First-principles data

Calculations on the In–H complex (In_Sn–H_i) in tetragonal rutile stannic oxide (charge +1, spin 1/2, about C1 symmetry, nucleus: Sn with 6 O at 2.00 to 2.17 Å, 2.17 Å from the atom with the most spin) with DD-PBE0 on HSE06 geometries yield a net spin on the atom (in its Voronoi cell) of -0.006 electrons. With hybrid DFT (HSE06), we obtain for the In–N complex (In_Hf–N_O) in m-hafnium dioxide (charge +1, spin 1/2, on the O site with 3 Hf at a mean 2.08 Å, about C1 symmetry, nucleus: Hf with 7 O at 2.05 to 2.27 Å, 3.08 Å from the atom with the most spin) a net spin on the atom (in its Voronoi cell) of 0.005 electrons, a net p spin on the atom (in its PAW sphere) of 0.001 electrons and a net d spin on the atom (in its PAW sphere) of 0.004 electrons. With r²SCAN on HSE06 geometries, we obtain for the P–P complex (P_N–P_N) in wurtzite gallium(III) nitride (charge +1, spin 1/2, about Cs symmetry, nucleus: P with 4 Ga at 2.23 to 2.29 Å, part of the defect and with the most spin, mean of 2 alike) (remark: this charge is never the stable one) a net spin on the atom (in its Voronoi cell) of 0.265 electrons. Calculations on a Re-on-Si substitution (Re_Si) in β-silicon nitride (charge +1, spin 1, about Cs symmetry, nucleus: Si with 4 N at 1.73 to 1.76 Å, 3.25 Å from the atom with the most spin, mean of 2 alike) with hybrid DFT (HSE06) yield a net spin on the atom (in its Voronoi cell) of 0.014 electrons, a net s spin on the atom (in its PAW sphere) of 0.003 electrons, a net p spin on the atom (in its PAW sphere) of 0.006 electrons and a net d spin on the atom (in its PAW sphere) of 0.003 electrons. With hybrid DFT (HSE06), we obtain for C on O's site next to Cl on O's site in alpha-Al2O3 (space group R-3c) (charge 0, spin 1/2, about C1 symmetry, nucleus: Al with 5 O at 1.78 to 2.03 Å and 1 Cl at 2.28 Å, 4.86 Å from the atom with the most spin) a net spin on the atom (in its Voronoi cell) of 0.014 electrons, a net s spin on the atom (in its PAW sphere) of 0.002 electrons, a net p spin on the atom (in its PAW sphere) of 0.004 electrons and a net d spin on the atom (in its PAW sphere) of 0.002 electrons. Calculations on the Sc–H complex (Sc_Hf–H_i) in ordered Hf0.5Zr0.5O2 (space group Pc, #7) (polar orthorhombic phase, Hf and Zr in alternate (001) planes, charge +1, spin 1/2, about C1 symmetry, nucleus: Hf with 7 O at 2.02 to 2.26 Å, 2.26 Å from the atom with the most spin) with r²SCAN on HSE06 geometries yield a net spin on the atom (in its Voronoi cell) of -0.012 electrons. Calculations on Mg on In's site next to Sn on In's site in bixbyite In2O3 (space group Ia-3) (charge +1, spin 1/2, on the In site with 6 O at a mean 2.18 Å and the In site with 6 O at a mean 2.19 Å, about C1 symmetry, nucleus: Sn with 6 O at 2.06 to 2.10 Å, part of the defect, 5.13 Å from the atom with the most spin) with DD-PBE0 on HSE06 geometries yield a net spin on the atom (in its Voronoi cell) of 0.000 electrons. With hybrid DFT (HSE06), we obtain for a vanadium-on-Si substitution in 3C-silicon carbide (space group F-43m, #216) (3C polytype, charge -1, spin 1, about Td symmetry, nucleus: Si with 4 C at 1.88 to 1.89 Å, 4.35 Å from the atom with the most spin, mean of 6 alike) a net spin on the atom (in its Voronoi cell) of 0.000 electrons. Calculations on a Sc-on-Y substitution (Sc_Y) in bixbyite yttrium(III) oxide (charge +1, spin 1/2, on the Y site with 6 O at a mean 2.28 Å, about C1 symmetry, nucleus: Y with 6 O at 2.22 to 2.34 Å, 2.34 Å from the atom with the most spin) with PBEsol on HSE06 geometries yield a net spin on the atom (in its Voronoi cell) of -0.008 electrons. With PBEsol on HSE06 geometries, we obtain for the S–vacancy complex (S_P–V_Ga) in cubic gallium(III) phosphide (charge 0, spin 1, about C3v symmetry, nucleus: P with 4 Ga at 2.36 to 2.37 Å, 3.91 Å from the atom with the most spin, mean of 3 alike) a net spin on the atom (in its Voronoi cell) of 0.034 electrons. With r²SCAN on HSE06 geometries, we obtain for the P–Zr complex (P_Si–Zr_Si) in alpha-quartz silicon dioxide (space group P3221, #154) (charge 0, spin 1/2, about C1 symmetry, nucleus: Si with 4 O at 1.60 to 1.63 Å, 3.0 Å from the atom with the most spin) (remark: this charge is never the stable one) a net spin on the atom (in its Voronoi cell) of 0.004 electrons. With DD-PBE0 on HSE06 geometries, we obtain for Hg on Si's site in zinc-blende SiGe (space group F-43m) (an ordered alloy, charge -1, spin 1/2, about Cs symmetry, nucleus: Si with 4 Ge at 2.39 to 2.41 Å, 6.15 Å from the atom with the most spin, mean of 2 alike) (remark: sensitive to the k-mesh) a net spin on the atom (in its Voronoi cell) of 0.029 electrons. With r²SCAN on HSE06 geometries, we obtain for Y on Zr's site next to a vacancy of O in ZrSiO4 (space group I41/amd) (charge 0, spin 1/2, about Cs symmetry, nucleus: Si with 3 O at 1.61 to 1.62 Å, with the most spin) (remark: this charge is never the stable one) a net spin on the atom (in its Voronoi cell) of 0.543 electrons. Calculations on Ca on Al's site next to Y on Al's site in wurtzite AlN (space group P63mc) (charge +1, spin 1, about Cs symmetry, nucleus: Ca with 5 N at 2.19 to 2.69 Å, part of the defect, 2.21 Å from the atom with the most spin) with PBEsol on HSE06 geometries yield a net spin on the atom (in its Voronoi cell) of 0.090 electrons. Calculations on Co on Ti's site in anatase TiO2 (space group I41/amd) (charge 0, spin 1/2, about C2v symmetry, nucleus: Co with 6 O at 1.77 to 1.92 Å, part of the defect and with the most spin) with DD-PBE0 on HSE06 geometries (remark: a lower, rearranged state exists) yield a net spin on the atom (in its Voronoi cell) of 0.848 electrons. With PBEsol on HSE06 geometries, we obtain for Ga on Si's site next to Te on Si's site in diamond cubic Si (space group Fd-3m) (charge 0, spin 1/2, about C3v symmetry, nucleus: Si with 4 Si at 2.35 to 2.36 Å, 5.77 Å from the atom with the most spin, mean of 6 alike) (remark: the cell is far too small for this state; sensitive to the k-mesh) a net spin on the atom (in its Voronoi cell) of 0.006 electrons.